Computed values

## reaction W((CH3)3CN)2* → W(CH3C(CH2)(CH3)N)((CH3)3CN)* + H* on Si-terminated tetragonal WSi2(112)
optB88-vdW//rev-vdW-DF2 results
remark: this method puts whole depositions too far uphill
reaction energy with each species adsorbed separately: -0.66 eV

## α-quartz silica, F interstitial (F_i), charge 0, spin 1/2, about C1 symmetry, nucleus: Si with 1 F at 1.62 Å and 4 O at 1.62 to 2.04 Å, 2.04 Å from the atom with the most spin
HSE06 results
remark: the isotropic part lacks core polarization
isotropic ²⁹Si hyperfine parameter A_iso: 9.38 MHz
b(²⁹Si) (A∥ = a + 2b): -0.54 MHz

## hydroxylated hexagonal La2O3(0001), with 10.0 OH per nm², reaction O-H* + O-Hf(C5H5)(NMe2)2* → (O)2Hf(C5H5)(NMe2)* + HNMe2 (later ligand exchange; following O-H* + HfCp(NMe2)3 → O-Hf(C5H5)(NMe2)2* + HNMe2; the grafted Hf is bonded to one O and one OH of the surface), 1.20 nm² cell
RPBE//r2SCAN+rVV10 results
remark: not checked against measurements
E_rxn to fully separated products: -0.75 eV
reaction energy to separated products at the most favourable site found: -1.12 eV
reaction energy to the adsorbed products, before desorption: -0.20 eV
E_des (product): -0.54 eV

## zinc-doped wurtzite BeO (33.3% of cation sites), unstressed, disorder represented by a single Be32Zn16O48 quasirandom cell
PBEsol results
remark: not checked against measurements
unit-cell parameter a: 2.871 Å
unit-cell parameter c: 4.659 Å

## clean (110) surface of GaAs, reaction Sn (adatom) + Ga (top layer) → Sn (top layer) + Ga (adatom) (an adatom's exchange into the top layer), cell cross-section 1.35 nm² parallel to the surface
RPBE//r2SCAN+rVV10 results
remark: not checked against measurements
forward reaction barrier, E_a,fwd: 0.95 eV
reverse reaction barrier: 1.12 eV

## o-Hf0.5Zr0.5O2(100) on a-SiO2, O atom (bonded to 1 Si at 1.68 Å, 1 Zr at 2.06 Å and 1 Hf at 2.26 Å; 2.1 Å from the defect's centre; 0.1 Å into the amorphous SiO2 from the interface) at an O vacancy (charge -1; spin moment 1 μB; 0.3 Å into the orthorhombic Hf0.5Zr0.5O2 from the interface) in a stack
HSE06 results
remark: one small model of the interface; the alloy is an ordered stand-in
net charge on O from ground-state IAO population analysis: -0.83 e

## WS2 (2H, freestanding monolayer, 2% biaxial tension) with N in place of one S atom
r2SCAN+rVV10 results
remark: not checked against measurements
E_form (neutral) relative to the isolated N2 molecule and α-S: 1.80 eV

## SiHF2 adsorbed on Si-terminated t-MoSi2(112)
rev-vdW-DF2 results
remark: this method missed its lab check; some starts fell apart, so it may be short-lived
E_form (ref. HF(g), SiH4(g), H2(g)): -3.22 eV

## vacant O site in amorphous InGaZnO4 (270 K/ps quench), 168-atom model no. 2, E_F = E_CBM, chemical potential from ½O2
r2SCAN results
remark: a learned potential made the glass; not checked against measurements; corrected for the glass's own relaxation
formation energy of the energetically most favourable site, charge +2: 1.87 eV

## β-gallium oxide, Li substitutional on Ga (Li_Ga), Ga site in a shell of 4 O, mean radius 1.84 Å, charge states -1 and -2 with net moments of 1 μB and 0 μB respectively, the -2 state being metastable
DD-r2SCAN results
ΔQ (-1/-2): 2.49 amu^½ Å
maximum ionic displacement between the -1 and -2 charge states: 0.21 Å

## interstitial H in amorphous In-Ga-Zn-O with an In:Ga:Zn atomic ratio of 1:1:2, structure 8, 162 atoms per cell
r2SCAN + transition-state theory results
remark: a learned potential made the glass; the activation energy is too high, to judge by measurements
defect diffusivity at 100 °C in charge state +1, as log10(D in cm²/s): -16.3
defect diffusivity at 200 °C in charge state +1, as log10(D in cm²/s): -13.2
defect diffusivity at 300 °C in charge state +1, as log10(D in cm²/s): -11.2
defect diffusivity at 400 °C in charge state +1, as log10(D in cm²/s): -9.8

## monoclinic HfO2(-111) ALD starting surface with 2.3 terminal hydroxyls and 2.3 bridging hydroxyls (OH) per nm², reaction O-H* + SiH2(NEt2)2 → O-SiH2(NEt2)* + HNEt2 (first ligand exchange), cell cross-section 1.31 nm² parallel to the surface
rev-vdW-DF2//r2SCAN+rVV10 results
remark: r2SCAN+rVV10 missed its lab check on barriers; a barrierless path may exist; a higher saddle may lie on the way; a lower path may exist; the by-product is still bonded; the reference surface relaxed to a lower form
reverse barrier height with respect to the products in their adsorbed state: 0.23 eV

## clean Cu(100) surface after uptake of 23.7 H atoms/nm², simulation cell with a 1.01 nm² cross-section parallel to the surface
r2SCAN+rVV10 results
remark: a rebuilt layer, which a real surface needn't reach; from a provisional projection
initial-state average ICOHP of the back bonds to Cu left unbroken, for surface Cu that gains 3 added H neighbours: -0.88 eV
mean ICOHP of remaining copper–copper back bonds after the modification at surface Cu attached to 3 added H: -0.65 eV

## organosilicate glass (SiCOH) with 25% of its bridges as Si-CH2-Si (Si32C16O48H32 model), reaction Si-O + NH3 → Si-NH2 + H-O of one molecule with one Si-O bond, one site chosen for a low-lying TS, d(Si–O) = 1.62 Å, ∠Si–O–Si = 162°, 4 O on the attacked Si, 2 Si on the leaving O
r2SCAN on r2SCAN+rVV10 geometries results
remark: barely checked against measurements; the glass is a bond-switching model; probably about 0.2 eV too low, to judge by coupled cluster on molecules
saddle-point energy (isolated molecule + pristine glass taken as zero): 1.32 eV
barrier to reaction from the molecule's energetically most favourable state beside the bond: 1.40 eV

## gas-phase formation of Ti(SiHCl2)F3 and HF from TiF4 and SiH2Cl2 by silylation
ωB97X-D3(BJ) results
Δ‡S at 298 K and 1 bar (singlet PES, referenced to separated reactants): -143.2 J/(mol K)
zero-point energy of the singlet transition state relative to the separated reactants: -3.7 kJ mol⁻¹

## β-Si3N4(0001) (NH2: 6.0 nm⁻², NH: 6.0 nm⁻²), band of the N-H stretch of NH bonded to two Si (one mode per cell) at the reacting site after the step N-HfCl3* + NH3 → N-HfCl2(NH2)* + HCl (earlier: HfCl4 binds at N-H and loses Cl as HCl), cell covering 1.5 square nanometres
PBEsol results
remark: not checked against measurements; the product may have lower forms
surface-normal component of the infrared intensity per cell: 12 km/mol

## the aqueous oxidation of the Si-Si bond of SiH2(OH)-SiF3 (a cluster model of silicon) by HO2⁻, 3 further explicit waters, etchant at 1 mol/L, multistep oxidation
PBE0-D3(BJ)/SMD//B3LYP-D4 results
remark: this method missed its lab check; the change with temperature is unreliable
log10 k (Eyring, per bond, k in s⁻¹, 80 °C, 1 M etchant): 9.3

## 2×1-reconstructed Si0.5Ge0.5(100) surface, one H per dimer atom, after 4.9 H per square nanometre are replaced by Br, removal of one surface atom as GeBr(g), simulation cell with a 1.23 nm² cross-section parallel to the surface
rev-vdW-DF2//r2SCAN+rVV10 results
remark: not checked against measurements; an upper bound; one random arrangement of the alloy
minimum removal energy over the sites sampled, any ligands coming from the surface: 4.47 eV

## O-deficient, Al-doped monoclinic Hf0.75Zr0.25O2 (P21/c), 12.5% of cation sites holding Al and 3.12% of O sites empty for charge neutrality, unstressed, disorder represented by a single Hf21Zr7Al4O62 quasirandom cell
r2SCAN+rVV10 results
average dynamical charge of Al, Born (transverse): 3.29 e
average dynamical charge of Hf, Born (transverse): 5.05 e
average dynamical charge of Zr, Born (transverse): 5.09 e
average dynamical charge of O, Born (transverse): -2.50 e

## GaAs (F-43m), Si on Ga's site at the Ga core of the 90° Shockley partial, Burgers vector 1/6⟨112⟩, line along ⟨110⟩, glide plane (111), core structure: glide set, with the double-period reconstruction, one defect per 16.0 Å of line
r2SCAN results
remark: this method missed its lab check in Si; includes the potential of a charged line, which depends on the cell
defect–dislocation binding energy at E_F = E_V + 0.21 eV, positive for attraction: 0.69 eV
defect–dislocation binding energy at E_F = E_V + 0.82 eV, positive for attraction: 0.69 eV

## AlN (aluminum nitride) (P63mc), ordered alloy with Fe substituting for 1 of 8 Al atoms, wurtzite-type, uncharged Al7FeN8 cell in space group P3m1, under pure shear stress along [-12-10] on (10-10), remaining stresses relaxed
PBEsol results
remark: not checked against measurements; earlier instabilities weren't tested
ideal shear strength (first maximum of the true stress): 15.6 GPa
γ_eng at τ_peak: 21 %
relative change in ideal shear strength τ_max vs. the pure host: -7.1 %

## Mn substituting for Sc at the Σ5 (210)[001] symmetric tilt grain boundary in L12 Al3Sc, 0.89 solute atoms per nm²
PBEsol + Landauer transport results
remark: the same calculation in r2SCAN missed its lab check on pure metals' clean boundaries; what a magnetic solute adds depends strongly on the functional; may not be converged
spin-up resistance-area product: 3.56 fΩ m²
specific resistance of the spin-down channel: 3.07 fΩ m²

## reactant complex of the gas-phase reaction Al(CH3CH(CH3)O)(CH3)2 + B(OH)(OSiH3)2 → Al(OB(OSiH3)2)(CH3CH(CH3)O)(CH3) + CH4, singlet; second reactant: a molecular model of boron's hydroxyl; surface modeled: silica
ωB97X-D3(BJ) results
S − ΣS(free reactants) at 298 K, 1 bar: -218.1 J/(mol K)
internuclear distance R(O–B) of the additional bond between the two reactant fragments: 1.53 Å
bond order (Mayer) of the additional O···B bonding interaction between the reactants: 0.70
net Hirshfeld charge on the first reactant moiety: 0.16 e

## bare ruthenium(0001), bis(ethylcyclopentadienyl)ruthenium adsorbed on a full inhibitor layer of 2,2,6,6-tetramethyl-3,5-heptanedione (enol) (bound by Hthd → C11H19O2* + ½ H2; 1.9 per nm²), less one molecule per cell,, 1.57 nm² surface unit cell, gas-phase pressure of 10 Pa
transition-state theory on r2SCAN+rVV10 results
remark: not checked against measurements; the inhibitors move aside, over an unknown barrier; with estimated vibrations
log10 θ_eq of the intact molecule at 250 °C, neglecting reactions: -0.1